DFT results

HfRh₈ (I4/mmm) by DFT-r2SCAN → G 134 GPa, modulus of elasticity 342 GPa, Poisson's ratio ν 0.28, ρ 12.9 g/cm^3, inverse volume compressibility 257 GPa, universal elastic anisotropy index 0.45
Ag3AuF12 (P-1) by DFT-r2SCAN → G 10.7 GPa, modulus of elasticity 27.8 GPa, Poisson's ratio ν 0.30, ρ 5.39 g/cm^3, inverse volume compressibility 19.9 GPa, universal elastic anisotropy index 5.4